* TaNbIrPt [Pmmm]: r²SCAN E_form -0.68 eV atom⁻¹